Simulation summary

formula & system & functional & remark & ¹⁷O NMR quadrupolar coupling parameter C_Q [MHz] \\
\hline
a-In-Ga-O (cation ratio In:Ga = 1:5) & O atom (bonded to 3 Ga at 1.82 to 1.90 Å) (the higher in coupling of 2 such), non-defective cell, melt-quench realization 4 & HSE06 on r2SCAN geometries & such values missed their lab check; a learned potential made the glass & 5.25 \\
In-Ga-Zn oxide (amorphous, 1:1:2 metal atomic ratio) & O atom (bonded to 1 In, 1 Ga and 1 Zn; 2.98 Å from the defect) at interstitial H (charge -1; as a hydroxyl; nearest metals Ga at 2.3 Å, Ga at 2.4 Å, In at 2.8 Å, In at 2.8 Å and Zn at 2.9 Å) & LAK on r2SCAN geometries & such values missed their lab check; a learned potential made the glass; it may ionize in a larger cell; metals trap two of the electrons, and in HSE06 such forms are almost never as stable as charge +1; includes a lasting rearrangement of the glass; the sign means little, as η is near 1 & 4.22 \\